DFT results

r2SCAN+rVV10 on rev-vdW-DF2 geometries gives an ordered monolayer of the thiol C11H24OS (R-SH → RS* + H*, R = 11-hydroxyundecyl, H* on a surface anion) on bare GaN(10-10) (remark: this kind of calculation missed its lab check) a SAM packing density with the lowest energy per adsorbate (2.43 vs 3.04 vs 4.06) of 4.06 molecules/nm².
rev-vdW-DF2 gives an ordered monolayer of the phosphonic acid C11H25O4P (R-PO(OH)2 → RPO3H* + ½ H2, R = 11-hydroxyundecyl) on bare NiAl(110) (remark: this kind of calculation missed its lab check) a surface density that minimises the energy per molecule, of the two values 3.46 and 4.33 of 4.33 molecules/nm².
r2SCAN+rVV10 on rev-vdW-DF2 geometries predicts that an ordered monolayer of the amine C10H6F17N (R-NH2 → RNH2*, R = 1H,1H,2H,2H-perfluorodecyl) on unfunctionalized MgO(100) (remark: this kind of calculation missed its lab check) has a SAM packing density with the lowest energy per adsorbate (2.84 vs 3.25 vs 3.79) of 2.84 molecules/nm².
optB88-vdW on rev-vdW-DF2 geometries predicts that an ordered monolayer of the thiol C10H5F17S (R-SH → RS* + H*, R = 1H,1H,2H,2H-perfluorodecyl, H* on a surface anion) on bare rutile TiO2(110) (remark: this kind of calculation missed its lab check; sensitive to the slab's thickness; at one density or more, protons moved, so the layer isn't quite the equation's product) has a SAM packing density with the lowest energy per adsorbate (2.09 vs 2.61 vs 3.49) of 2.09 molecules/nm².
optB88-vdW on rev-vdW-DF2 geometries predicts that an ordered monolayer of the carboxylic acid C7HF5O2 (R-COOH → RCOO* + ½ H2, R = pentafluorophenyl) on bare Ir(111) (remark: this kind of calculation missed its lab check) has a SAM packing density with the lowest energy per adsorbate (2.62 vs 3.14 vs 3.93) of 3.93 molecules/nm².
BEEF-vdW on rev-vdW-DF2 geometries gives an ordered monolayer of the alcohol C4H10O (R-OH → RO* + H*, R = butyl, H* on a surface anion) on clean wz-ZnO(10-10) surface (remark: this kind of calculation missed its lab check; at one density or more, protons moved, so the layer isn't quite the equation's product) a SAM packing density with the lowest energy per adsorbate (2.98 vs 3.98 vs 4.47) of 3.98 molecules/nm².
optB88-vdW on rev-vdW-DF2 geometries predicts that an ordered monolayer of the thiol C18H38S (R-SH → RS* + H*, R = octadecyl, H* on a surface anion) on uncoated beta-Ga2O3(010) (remark: this kind of calculation missed its lab check; at one density or more, includes a rearrangement of the surface) has a SAM packing density with the lowest energy per adsorbate (1.46 vs 2.91 vs 4.37) of 1.46 molecules/nm².
optB88-vdW on rev-vdW-DF2 geometries predicts that an ordered monolayer of the phosphonic acid C11H25O3P (R-PO(OH)2 → RPO3H* + ½ H2, R = undecyl) on bare Au(111) (remark: this kind of calculation missed its lab check; without the herringbone reconstruction) has a SAM packing density with the lowest energy per adsorbate (3.43 vs 3.92 vs 4.58) of 4.58 molecules/nm².
r2SCAN+rVV10 on rev-vdW-DF2 geometries predicts that an ordered monolayer of the sulfonic acid C12H26O3S (R-SO3H → RSO3* + H*, R = dodecyl, H* on a surface anion) on bare tetragonal SrTiO3(001), TiO2-ended (remark: this kind of calculation missed its lab check) has a SAM packing density with the lowest energy per adsorbate (2.2 vs 3.3 vs 4.95) of 3.30 molecules/nm².
rev-vdW-DF2 gives an ordered monolayer of the carboxylic acid C3H6O2 (R-COOH → RCOO* + ½ H2, R = ethyl) on clean Ni(111) single-crystal surface (remark: this kind of calculation missed its lab check) a SAM packing density with the lowest energy per adsorbate (3.85 vs 4.81 vs 5.5) of 4.81 molecules/nm².
r2SCAN+rVV10 on rev-vdW-DF2 geometries gives an ordered monolayer of the phosphonic acid C7H9O3P (R-PO(OH)2 → RPO3H* + ½ H2, R = benzyl) on bare Ag(111) (remark: this kind of calculation missed its lab check) a SAM packing density with the lowest energy per adsorbate (3.47 vs 3.97 vs 4.63) of 3.47 molecules/nm².
BEEF-vdW on rev-vdW-DF2 geometries gives an ordered monolayer of the alcohol C4H10O (R-OH → RO* + H*, R = butyl, H* on a surface anion) on bare AlN(10-10) (remark: this kind of calculation missed its lab check) a SAM packing density with the lowest energy per adsorbate (2.59 vs 3.24 vs 4.32) of 3.24 molecules/nm².
r2SCAN+rVV10 on rev-vdW-DF2 geometries predicts that an ordered monolayer of the thiol C11H22S (R-SH → RS* + ½ H2, R = undec-10-enyl) on clean Ta(110) single-crystal surface (remark: this kind of calculation missed its lab check) has a SAM packing density with the lowest energy per adsorbate (3.72 vs 4.35 vs 5.21) of 3.72 molecules/nm².
optB88-vdW on rev-vdW-DF2 geometries gives an ordered monolayer of the thiol C12H23F3S (R-SH → RS* + ½ H2, R = 12,12,12-trifluorododecyl) on unfunctionalized TiN(100) (remark: this kind of calculation missed its lab check) a SAM packing density with the lowest energy per adsorbate (3.2 vs 3.74 vs 4.48) of 4.48 molecules/nm².
rev-vdW-DF2 predicts that an ordered monolayer of the carboxylic acid C11H5F17O2 (R-COOH → RCOO* + H*, R = 1H,1H,2H,2H-perfluorodecyl, H* on a surface anion) on clean (1-102) facet of α-phase Al2O3 (remark: this kind of calculation missed its lab check) has a SAM packing density with the lowest energy per adsorbate (2.05 vs 2.74 vs 3.08) of 2.05 molecules/nm².
rev-vdW-DF2 predicts that an ordered monolayer of the phosphonic acid C11H25O4P (R-PO(OH)2 → RPO3H* + ½ H2, R = 11-hydroxyundecyl) on clean Al(111) single-crystal surface (remark: this kind of calculation missed its lab check) has a SAM packing density with the lowest energy per adsorbate (3.63 vs 4.15 vs 4.84) of 4.15 molecules/nm².
optB88-vdW on rev-vdW-DF2 geometries gives an ordered monolayer of the phosphonic acid C4H11O3P (R-PO(OH)2 → RPO3H* + ½ H2, R = butyl) on clean Pt(111) single-crystal surface (remark: this kind of calculation missed its lab check; at one density or more, includes a rearrangement of the surface) a SAM packing density with the lowest energy per adsorbate (3.75 vs 4.28 vs 5) of 3.75 molecules/nm².
rev-vdW-DF2 gives an ordered monolayer of the amine C4H11N (R-NH2 → RNH2*, R = butyl) on clean Pd(111) single-crystal surface (remark: this kind of calculation missed its lab check; r2SCAN+rVV10's magnetism here may be an artefact) a SAM packing density with the lowest energy per adsorbate (3.81 vs 4.36 vs 5.09) of 3.81 molecules/nm².